Formula & Symmetry & Functional & Formation enthalpy [eV/atom] \\
\hline
Hg4S2SeTe & P-4m2 & r2SCAN+D3(BJ)-ATM & -0.2 \\
tetragonal As4GeSiZn2 & I-42m & HSE06 hybrid DFT & -0.2 \\